Sr$_{3}$Sc$_{3}$Sb$_{4}$ (P2$_{1}$/m, no. 11)
functional: DFT-r2SCAN
cell volume per atom: 31.4 Å^3/atom

AlHfVO$_{6}$ (C2, no. 5)
functional: DFT-r2SCAN
formation energy per atom: -3.12 eV per atom

Be$_{3}$Sb$_{2}$P$_{4}$ (P$\bar{3}$m1, no. 164)
functional: r2SCAN+rVV10
cell volume per atom: 19.0 Å^3/atom

ZrTaN3 (P1)
functional: DFT-r2SCAN
cell volume per atom: 12.4 Å^3/atom

Y2WN4 (Fd-3m), no spin
functional: DFT-r2SCAN
formation energy per atom: -1.29 eV per atom

Y$_{2}$MoO$_{5}$(O$_{2}$) (P2/c, no. 13)
functional: r2SCAN+rVV10
formation energy per atom: -2.84 eV per atom

La$_{2}$CuFeO$_{6}$ (Pmn2$_{1}$, no. 31)
functional: r2SCAN+U
largest local moment: 3.77 μ_B
magnetization: 0.00 T

Be$_{4}$Al$_{5}$V$_{3}$O$_{16}$ (Pm, no. 6)
functional: r2SCAN+U
cell volume per atom: 8.7 Å^3/atom

Sc$_{3}$HfIrPt$_{3}$BiSb$_{3}$(13$\bar{4}$1) slab (R3m, no. 160)
functional: DFT-PBEsol
remark: may be polar
surface energy σ: 1.58 J/m²

ErYO2(SeO4) (P21/c)
functional: r2SCAN+rVV10
cell volume per atom: 13.2 Å^3/atom

Cu$_{4}$ZnO$_{3}$ (C2, no. 5)
functional: DFT-r2SCAN
computed bandgap energy: 0.00 eV

Li$_{2}$Ni$_{5}$MnO$_{8}$ (Immm, no. 71)
functional: r2SCAN+U
cell volume per atom: 8.9 Å^3/atom

Ir$_{3}$Pt$_{2}$P$_{2}$ (Cmcm, no. 63)
functional: PET-MAD, harmonic, on a structure that the potential relaxed and DFT didn't
minimum optical mode frequency at Γ from a machine-learning force field (MLFF, imaginary modes negative): 34 cm^-1
highest Γ-point phonon frequency without LO-TO splitting (machine-learning potential): 454 cm^-1
MLIP-predicted frequency of the softest cell-doubling mode (negative for an unstable mode): 19 cm^-1
largest imaginary phonon frequency from a machine-learning potential (given as negative, 0 if none): 0 cm^-1
maximum phonon frequency (machine-learning potential): 454 cm^-1
⟨ω$_{ph}$⟩ (ML potential): 187 cm^-1

SrZnTe$_{2}$ (Pmn2$_{1}$, no. 31)
functional: DFT-r2SCAN
cell volume per atom: 33.1 Å^3/atom

Sc$_{8}$MnRh$_{7}$ (Pm$\bar{3}$m, no. 221)
functional: DFT-r2SCAN
shear modulus G: 56 GPa
Young's modulus E: 148 GPa

Nb$_{2}$Mn$_{2}$Al (C2/m, no. 12)
functional: DFT-PBEsol
incompressibility: 202 GPa

CdAuS2 (P-1)
functional: DFT-r2SCAN
computed bandgap energy: 0.55 eV

Ba$_{2}$WO$_{3}$N (Immm, no. 71)
functional: DFT-r2SCAN
cell volume per atom: 15.6 Å^3/atom

Al$_{2}$CrTe$_{4}$ (P$\bar{3}$m1, no. 164)
functional: DFT-r2SCAN
cell volume per atom: 31.0 Å^3/atom

Tl$_{4}$TiO$_{4}$ (P4/mbm, no. 127)
functional: DFT-r2SCAN
formation energy per atom: -1.52 eV per atom

aluminium antimonate (P$\bar{4}$2$_{1}$m, no. 113)
functional: r2SCAN+rVV10
shear modulus G: 132 GPa
Young's modulus E: 332 GPa

NaLi$_{4}$Sc$_{6}$Cr$_{3}$O$_{6}$(CO$_{3}$)$_{10}$ (P$\bar{3}$, no. 147)
functional: DFT-r2SCAN
cell volume per atom: 10.3 Å^3/atom

BaFeO$_{2}$ (P3$_{1}$21, no. 152)
functional: r2SCAN+U
formation energy per atom: -2.21 eV per atom

alpha-LiErO$_{2}$
functional: DFT-r2SCAN
remark: 4f levels left out
computed minimum direct band gap: 5.12 eV